harmonic transition-state theory on RPBE//rev-vdW-DF2 run on CH2CH* → CH2* + CH* on the Sc/Si-terminated ScSi(010) surface (lattice parameters c < a < b) finished: log10 of the forward rate constant in s⁻¹ (200 °C) = -6.9, log10 of the forward rate constant in s⁻¹ (300 °C) = -3.5, log10 of the forward rate constant in s⁻¹ (400 °C) = -1.0, log10 of the backward rate constant in s⁻¹ (300 °C, per site at unit coverages) = 1.8
harmonic transition-state theory on optB88-vdW//rev-vdW-DF2 run on cyclo[CH(SiCl2)CHCHCHCH]* → cyclo[CH(SiCl)CHCHCHCH]* + Cl* on the Si-terminated HfSi(210) surface (b < c < a setting) (remark: the same calculation in rev-vdW-DF2 missed its lab check on barriers) finished: log10 of the forward rate constant in s⁻¹ (200 °C) = 12.4, log10 of the forward rate constant in s⁻¹ (300 °C) = 12.4, log10 of the forward rate constant in s⁻¹ (400 °C) = 12.5, log10 of the backward rate constant in s⁻¹ (300 °C, per site at unit coverages) = 8.6
harmonic transition-state theory on r2SCAN+rVV10//rev-vdW-DF2 run on reaction Al(acac)* → Al* + acac* on Al/Cu-terminated θ-CuAl2(101), acac: acetylacetonate (remark: the same calculation in rev-vdW-DF2 missed its lab check on barriers; DFT didn't follow the whole path) finished: log10 of the forward rate constant in s⁻¹ (200 °C) = 3.5, log10 of the forward rate constant in s⁻¹ (300 °C) = 5.3, log10 of the forward rate constant in s⁻¹ (400 °C) = 6.6, log10 of the backward rate constant in s⁻¹ (300 °C, per site at unit coverages) = 5.5
harmonic transition-state theory on RPBE//rev-vdW-DF2 run on dissociation of adsorbed H2O into adsorbed OH and H on Ir(111) at an EtCp precoverage of 1.9 nm⁻², lateral cell area: 1.61 nm² finished: log10 of the forward rate constant in s⁻¹ (200 °C) = 2.0, log10 of the forward rate constant in s⁻¹ (300 °C) = 3.6, log10 of the forward rate constant in s⁻¹ (400 °C) = 4.7, log10 of the backward rate constant in s⁻¹ (300 °C, per site at unit coverages) = 5.2, log10 of the reaction probability per collision from the gas (300 °C, if the layer doesn't block it) = -11.1
harmonic transition-state theory on rev-vdW-DF2 run on reaction Rh(acac)(cod)* + O* → Rh(cyclo[CCH2CH2CHCHCH2CH2CH])(acac)* + OH* on Rh(211) precovered with 7.9 O per nm², 1.78 nm² cell, acac: acetylacetonate, cod: 1,5-cyclooctadiene (remark: this method missed its lab check on clean surfaces' barriers; the surface itself rearranges; the layer rearranges into a higher form than its reference, and a lower one may exist; the barrier may be too high, as the path starts above the reactants' lowest state; may be too fast, as any rise to the separated fragments isn't counted) finished: log10 of the forward rate constant in s⁻¹ (200 °C, per site at unit coverages) = -7.3, log10 of the forward rate constant in s⁻¹ (300 °C, per site at unit coverages) = -3.8, log10 of the forward rate constant in s⁻¹ (400 °C, per site at unit coverages) = -1.3
harmonic transition-state theory on rev-vdW-DF2 run on reaction Ni(iPr-dad)2* → Ni(CH3CH(CH3)NCHCHNC(CH3)CH3)(iPr-dad)* + H* on Ni/Si-terminated NiSi(111) precovered with 2.6 H per nm², 1.54 nm² cell, iPr-dad: 1,4-diisopropyl-1,4-diazabutadiene (remark: this method missed its lab check on clean surfaces' barriers; may be too fast, as any rise to the separated fragments isn't counted) finished: log10 of the forward rate constant in s⁻¹ (200 °C) = 9.3, log10 of the forward rate constant in s⁻¹ (300 °C) = 9.9, log10 of the forward rate constant in s⁻¹ (400 °C) = 10.3
harmonic transition-state theory on optB88-vdW//rev-vdW-DF2 run on Cl elimination from Mo((CH3)3CN)2Cl2* to Mo((CH3)3CN)2Cl* + Cl* on the O-covered (11.4 per nm²) (110) face of molybdenum, lateral cell area: 1.75 nm² (remark: the same calculation in rev-vdW-DF2 missed its lab check on clean surfaces' barriers; the layer rearranges into a higher form than its reference, and a lower one may exist; it may split as it lands; the layer has a lower arrangement that the search missed; the barrier may be too high, as the path starts above the reactants' lowest state; may be too fast, as any rise to the separated fragments isn't counted) finished: log10 of the forward rate constant in s⁻¹ (200 °C) = 6.6, log10 of the forward rate constant in s⁻¹ (300 °C) = 7.9, log10 of the forward rate constant in s⁻¹ (400 °C) = 8.9
harmonic transition-state theory on r2SCAN+rVV10//rev-vdW-DF2 run on loss of one H atom from adsorbed PH3 to the surface, forming PH2* and H*, on Si-terminated Mo5Si3(110) (remark: the same calculation in rev-vdW-DF2 missed its lab check on barriers) finished: log10 of the forward rate constant in s⁻¹ (200 °C) = 12.7, log10 of the forward rate constant in s⁻¹ (300 °C) = 12.8, log10 of the forward rate constant in s⁻¹ (400 °C) = 12.8, log10 of the backward rate constant in s⁻¹ (300 °C, per site at unit coverages) = 4.0, log10 of the reaction probability per collision from the gas (300 °C) = 0.0
harmonic transition-state theory on r2SCAN+rVV10//rev-vdW-DF2 run on reaction Ir(PF3)* → Ir* + PF3* on Si-terminated IrSi(011) (axes b < a < c) precovered with 10.2 P per nm², lateral cell area: 1.57 nm² (remark: the same calculation in rev-vdW-DF2 missed its lab check on clean surfaces' barriers) finished: log10 of the forward rate constant in s⁻¹ (200 °C) = -6.7, log10 of the forward rate constant in s⁻¹ (300 °C) = -3.1, log10 of the forward rate constant in s⁻¹ (400 °C) = -0.6
harmonic transition-state theory on r2SCAN+rVV10//rev-vdW-DF2 run on dissociation of adsorbed BF into adsorbed B and F on Pt(111) (remark: the same calculation in rev-vdW-DF2 missed its lab check on barriers) finished: log10 of the forward rate constant in s⁻¹ (200 °C) = -18.8, log10 of the forward rate constant in s⁻¹ (300 °C) = -13.3, log10 of the forward rate constant in s⁻¹ (400 °C) = -9.4, log10 of the backward rate constant in s⁻¹ (300 °C, per site at unit coverages) = 9.3
harmonic transition-state theory on r2SCAN+rVV10//rev-vdW-DF2 run on the reaction SiH2I2* → SiH2I* + I* on Ni-terminated δ-Ni2Si(100) (axes b < a < c) precovered with 5.7 Cl per nm², 1.05 nm² cell (remark: the same calculation in rev-vdW-DF2 missed its lab check on clean surfaces' barriers; an adsorbed state may be short-lived; it may split as it lands) finished: log10 of the forward rate constant in s⁻¹ (200 °C) = 10.2, log10 of the forward rate constant in s⁻¹ (300 °C) = 10.5, log10 of the forward rate constant in s⁻¹ (400 °C) = 10.8
harmonic transition-state theory on rev-vdW-DF2 run on cyclo[C(CH3)(SiH2)CHCHCHCH]* → (MeCp)* + SiH2* on the Si-terminated ZrSi2(021) surface (axes c < a < b) (remark: this method missed its lab check on barriers) finished: log10 of the forward rate constant in s⁻¹ (200 °C) = 6.1, log10 of the forward rate constant in s⁻¹ (300 °C) = 7.4, log10 of the forward rate constant in s⁻¹ (400 °C) = 8.4, log10 of the backward rate constant in s⁻¹ (300 °C, per site at unit coverages) = 2.7
harmonic transition-state theory on RPBE//rev-vdW-DF2 run on surface reaction HCN* → CH* + N* on aluminum-terminated D023-ZrAl3(110) finished: log10 of the forward rate constant in s⁻¹ (200 °C) = 6.9, log10 of the forward rate constant in s⁻¹ (300 °C) = 8.0, log10 of the forward rate constant in s⁻¹ (400 °C) = 8.8, log10 of the backward rate constant in s⁻¹ (300 °C, per site at unit coverages) = 0.3, log10 of the reaction probability per collision from the gas (300 °C) = -0.1
harmonic transition-state theory on r2SCAN+rVV10//rev-vdW-DF2 run on the reaction BH2N(C(CH3)(NCH3))(CH3)* → BHN(C(CH3)(NCH3))(CH3)* + H* on Ru(10-15) (remark: the same calculation in rev-vdW-DF2 missed its lab check on barriers; a lower, chelated state may have been missed) finished: log10 of the forward rate constant in s⁻¹ (200 °C) = 12.3, log10 of the forward rate constant in s⁻¹ (300 °C) = 12.5, log10 of the forward rate constant in s⁻¹ (400 °C) = 12.6
harmonic transition-state theory on r2SCAN+rVV10//rev-vdW-DF2 run on reaction Ru(EtCp)2* → Ru(cyclo[C(CHCH3)CHCHCHCH])(EtCp)* + H* on Al-terminated RuAl(100) precovered with 2.5 CH3 per nm², lateral cell area: 1.61 nm² (remark: the same calculation in rev-vdW-DF2 missed its lab check on clean surfaces' barriers; may be too fast, as any rise to the separated fragments isn't counted) finished: log10 of the forward rate constant in s⁻¹ (200 °C) = -0.3, log10 of the forward rate constant in s⁻¹ (300 °C) = 1.9, log10 of the forward rate constant in s⁻¹ (400 °C) = 3.5
harmonic transition-state theory on r2SCAN+rVV10//rev-vdW-DF2 run on loss of one O atom from adsorbed CO2 to the surface, forming CO* and O*, on Al-terminated NiAl(100) (remark: the same calculation in rev-vdW-DF2 missed its lab check on barriers) finished: log10 of the forward rate constant in s⁻¹ (200 °C) = 5.9, log10 of the forward rate constant in s⁻¹ (300 °C) = 7.2, log10 of the forward rate constant in s⁻¹ (400 °C) = 8.2, log10 of the backward rate constant in s⁻¹ (300 °C, per site at unit coverages) = 0.5, log10 of the reaction probability per collision from the gas (300 °C) = 0.0